Computed values

Within r2SCAN, an O atom occupying an As lattice site in zinc-blende AsGa (F-43m) (neutral, 1 unpaired electron, O relaxed off the site) is found to have an on-site force constant of O (softest direction) of 2.6 eV/Å², an on-site force constant of O (intermediate direction) of 9.9 eV/Å² and an on-site force constant of O (stiffest direction) of 9.9 eV/Å².
Within HSE06, an O interstitial defect in B3 AlAs (charge -2) is found to have an on-site force constant of O (in any direction) of 10.2 eV/Å².
Within r2SCAN, an O interstitial defect in 4H-CSi (P6_3mc) (4H polytype, neutral) (remark: rough, as an atom is too loosely held to be harmonic; its structure depends on the supercell's size) is found to have an on-site force constant of O (softest direction) of 1.6 eV/Å², an on-site force constant of O (intermediate direction) of 12.9 eV/Å² and an on-site force constant of O (stiffest direction) of 71.6 eV/Å².
Within PBEsol, O on N's site in wurtzite AlN (P63mc) (charge +1) is found to have an on-site force constant of O (softest direction) of 12.0 eV/Å², an on-site force constant of O (intermediate direction) of 12.2 eV/Å² and an on-site force constant of O (stiffest direction) of 12.2 eV/Å².